Computed values

Task: estimate the LAK result for hcp Ni (space group P6$_{3}$/mmc) (+2.25% [0001]/[1$\bar{1}$00] shear strain).
Answer: net magnetic moment μ 0.7 μB/atom
Measurements on unstrained Ni (Fm-3m) find a saturation moment per atom of 0.6 μB (bulk value).

Q: What does r²SCAN give for Ti$_{7}$Cr (space group I4/mmm)?
A: The ΔH$_{f}$ is 0.2 eV per atom.